DFT results

| Compound | Symmetry | System | Theory | Result |
|---|---|---|---|---|
| WN | Fm-3m, No. 225 | - | PET-OMAD-S (machine-learned potential) | energy difference ΔE with respect to the I4/mmm phase 401.0 meV/atom |
| ZnReS4 | P2/m | at 12 GPa | GGA-PBEsol | volume per atom 15.2 Å^3/atom |
| SiGe | P2/c, No. 13 | - | GGA-PBE | N(E) within ~0.2 eV of EF 0.383 states/eV per atom |
| GeO | - | ultrathin sheet | GGA-PBE | E_vac − E_CBM 3.37 eV |